Calculations on α-PbO2-structured TiO2 with 1 Zn_Ti and 1 W_Ti substitutions in 16 formula units (most stable configuration found, fully relaxed cell) with LDA (remark: the same calculation in r2SCAN+rVV10 missed its lab check; these methods wrongly put other TiO2 phases below rutile; the α-PbO2-type cell's phonons weren't tested) yield an E − E_rutile of -13.7 meV per formula unit.
With GGA-PBEsol, we obtain for TiO2 (anatase, 16 f.u.) with B on 1 of the Ti sites and F on 1 of the O sites (most stable configuration found, fully relaxed cell) (remark: the same calculation in r2SCAN+rVV10 missed its lab check; the rutile cell can't hold a distortion that may lower it; these methods wrongly put other TiO2 phases below rutile) an E − E_rutile of -29.2 meV per formula unit.
With HSE06 on r2SCAN+rVV10 geometries, we obtain for α-PbO2-structured TiO2 with 1 In_Ti and 1 P_Ti substitutions in 16 formula units (most stable configuration found, fully relaxed cell) (remark: the same calculation in r2SCAN+rVV10 missed its lab check; these methods wrongly put other TiO2 phases below rutile; the α-PbO2-type cell's phonons weren't tested) an E − E_rutile of -26.1 meV per formula unit.
Calculations on brookite TiO2 with 1 Pb substituting for Ti and 1 O vacancy per 8 formula units (most stable configuration found, fully relaxed cell) with r2SCAN+rVV10 (remark: this method missed its lab check; the rutile cell is partly reconstructed; these methods wrongly put other TiO2 phases below rutile; the brookite cell's phonons weren't tested) yield an E − E_rutile of -7.2 meV per formula unit.